With DFT-PBE, we obtain for Sb2S2Te in I4/mmm (at 4.5 GPa) a volume of 23.9 Å³ per atom.
With DFT-PBE, we obtain for CrZn2Te3 in Imm2 (at 6 GPa) a volume of 26.7 Å³ per atom.
Calculations on wurtzite aluminium phosphide with PET-OMat-S+D3(BJ) (machine-learned potential) yield a volume of 20.3 Å³ per atom.
Calculations on TiCrS4 in P-6m2 with rVV10 (remark: doubtful) yield a volume of 18.2 Å³ per atom.